Calculated properties

TaRh5 (space group Cmmm); r²SCAN; computed VBM–CBM gap: 0.00 eV
Mg2ZnN2 (space group I4/mmm), -1.2% biaxial strain in the (100) plane; LDA; computed VBM–CBM gap: 0.19 eV
In1 Sc1 Te3 (space group P2₁/m); DD-r²SCANH; computed VBM–CBM gap: 1.44 eV
K2HfF4Br2 (space group C2/m); HSE; computed VBM–CBM gap: 6.46 eV
Cu1 O1 S1 Y1 (space group R3̄m); HSE; computed VBM–CBM gap: 2.85 eV
Pt2 Sc1 Sr1 Zn1 (space group F222); r²SCAN+SOC; computed VBM–CBM gap: 0.00 eV
C1 Mg1 Sc2 Sn1 (space group P4/mmm); HSE; computed VBM–CBM gap: 0.00 eV
Co1 Fe1 Rh1 Si1 (space group F4̄3m), under uniaxial strain of +2% in the [001] direction; HSE12s; computed VBM–CBM gap: 0.00 eV